DFT results

According to HSE06, Lu8 Na7 Pd1 S16 [C2/m, monoclinic] has a formation energy of -1.92 eV per atom.
At the r²SCAN level, Co1 Mg26 O27 [Fm-3m, cubic] (remark: the magnetic order is undecided) shows a magnetic moment of 0.06 μB per atom.